TiMoCoAu (space group P4mm) by GGA-PBE → density of states within about 0.2 eV of the Fermi level 1.019 states/eV per atom, mean Fermi velocity 2.637 10⁵ m/s